{"compound": "Sr3(BO3)P", "space_group": "P63/mmc", "method": "r2SCAN meta-GGA", "formation enthalpy [eV per atom]": -2.57}
{"compound": "HgBaS2", "space_group": "R-3m", "method": "HSE06 hybrid DFT", "theoretical band gap [eV]": 3.34}